At the optB88-vdW//rev-vdW-DF2 level, CH3CH2OH* → CH3CHOH* + H* on Ru(0001) precovered with 2.9 PF3/nm² (surface cell area 1.02 nm²) (remark: the same calculation in rev-vdW-DF2 missed its lab check on clean surfaces' barriers) shows an energy barrier for the surface reaction from the adsorbed initial state of 0.82 eV, a reverse barrier referenced to the products adsorbed separately of 0.76 eV and an E_TS(covered) − E_TS(clean), both relative to the gas phase of -0.18 eV.
According to RPBE//rev-vdW-DF2, the reaction CH3CH(CH3)NC(C)NCH(CH3)CH3* → CH3CH(CH3)NCC* + CH3CH(CH3)N* on Co/Si-terminated CoSi2(110) has an energy barrier for the surface reaction from the adsorbed initial state of 0.68 eV.